| formula | space group | case | theory | out-of-plane strain ε⊥ for the (0001) orientation [%] |
|---|---|---|---|---|
| 3R-niobium diselenide | - | (0001) biaxial strain, ε = -0.5% | r2SCAN+D3(BJ) | 0.195 |
| NiMoO3 | R-3 | (0001) biaxial strain, ε = +2% | r2SCAN | -1.894 |
| Mg2Zn3Al | R-3m | (0001) biaxial strain, ε = -0.8% | r2SCAN | 0.697 |
| Ba2CaZn3O3S3 | R3 | (0001) biaxial strain, ε = -1.5% | r2SCAN | 1.377 |
| Al3B3As4Sb2 | P3m1 | -0.75% biaxial strain in the (0001) plane | r2SCAN | 0.285 |
| In2GaAlO6 | P-6m2 | (0001) biaxial strain, ε = +1.6% | r2SCAN | -1.472 |
| Na4ZnAs2 | R-3m | -2.4% biaxial strain in the (0001) plane | HSE06 | 0.745 |
| LiVTe2 | P63/mmc | +2% biaxial strain in the (0001) plane | HSE06 | -1.338 |
| CuPt-ordered Ga2AsSb | - | (0001) biaxial strain, ε = +3% | r2SCAN | -1.255 |
| Zn2SSe | P3m1 | (0001) biaxial strain, ε = +0.5% | r2SCAN | -0.270 |
| Pt5In | P-62m | +0.8% biaxial strain in the (0001) plane | r2SCAN | -0.988 |
| AlGaN2 | R3m | (0001) biaxial strain, ε = -1.6% | r2SCAN | 0.635 |